DFT results

Calculations on VO3 [#12] with r2SCAN+rVV10 yield an average QTAIM atomic volume of V of 6.8 Å3 and an average QTAIM atomic volume of O of 14.9 Å3.
With r2SCAN, we obtain for Sc4GeCAs [#107] an average QTAIM atomic volume of Sc of 11.5 Å3, an average QTAIM atomic volume of Ge of 35.5 Å3, an average QTAIM atomic volume of C of 15.6 Å3 and an average QTAIM atomic volume of As of 34.6 Å3.
With r2SCAN, we obtain for MnNi4Au [F-43m] an average QTAIM atomic volume of Mn of 10.9 Å3, an average QTAIM atomic volume of Ni of 11.2 Å3 and an average QTAIM atomic volume of Au of 18.3 Å3.
With r2SCAN+U+rVV10, we obtain for Rb3Mo2Cl9 [P63/mmc] an average QTAIM atomic volume of Rb of 27.8 Å3, an average QTAIM atomic volume of Mo of 13.7 Å3 and an average QTAIM atomic volume of Cl of 30.0 Å3.